Calculated properties

V_S–N complex near the a-HfO2/1L-MoS2 interface, located in the single layer of MoS2, 1.5 Å off interface #1
functional: r2SCAN+rVV10
remark: one site in one model; not checked against measurements
ΔE_pass vs. N2 molecules, Fermi level at the monolayer MoS2 midgap (exothermic < 0): -1.30 eV
passivation reaction energy (negative if exothermic) from NH3, releasing 3/2 H2 (Fermi level at mid-gap of monolayer MoS2): -0.30 eV

model 2 of the a-SiO2/a-InGaZnO4 interface with a nearby O vacancy and added N, 1.2 Å from interface 1 on the amorphous InGaZnO4 side
functional: HISS
remark: one site in one model; the defect moves or rebonds away from this site; a nearby site is lower; a lower state of another sort isn't counted; a lower structure may be missing; an unsure charge correction; its depth differs with its charge; not checked against measurements
passivation reaction energy referenced to N2 molecules, with the Fermi level at mid-gap of amorphous InGaZnO4 (negative = exothermic): 1.31 eV
passivation energy relative to NH3 less 3/2 H2, EF at midgap of amorphous InGaZnO4 (negative if exothermic): 2.53 eV